First-principles data

When Be diffusing by the vacancy mechanism in NbC (niobium carbide) (Fm-3m) (C-site substitutional–vacancy pair, vacancy also on the C site) is calculated with PBEsol on r2SCAN geometries (remark: the same calculation in r2SCAN missed its lab check; the ideal crystal is unstable in this method; sensitive to the numerical settings), the activation energy of diffusion at a fixed vacancy concentration is 2.50 eV.

We ran r2SCAN with a full core hole on a random O atom in amorphous 2:3:1 indium-gallium-zinc oxide (free of defects) (remark: such values missed their lab check; a learned potential made the glass) and found that its centroid of the O K-edge absorption (over 528 to 548 eV, with 1 eV broadening, calibrated to ZnO's measured peak, mean over the 4 sites where it's bonded to 1 In, 2 Ga and 1 Zn) is 538.49 eV and its centroid of the O K-edge absorption (over 528 to 548 eV, with 1 eV broadening, calibrated to ZnO's measured peak, mean over the 3 sites where it's bonded to 1 In, 1 Ga and 1 Zn) is 538.43 eV.